First-principles data

According to DFT (PBEsol), L12 AlCo$_{3}$ (120° spin configuration) has a calculated band gap of 0.00 eV.